Within PET-OMat-S (machine-learned potential), TiTaNb [I4mm] is found to have a bulk elastic modulus of 130 GPa.
Pd5In [R32] was studied in PET-OMat-S (machine-learned potential), where its bulk elastic modulus equals 145 GPa.
AlIr$_{2}$Sn$_{2}$ [No. 164] was studied in MACE-MPA-0 (machine-learned potential), where its bulk elastic modulus equals 156 GPa.
ScInN2 [Pmn21] was studied in DFT-PBEsol, where its bulk elastic modulus equals 141 GPa.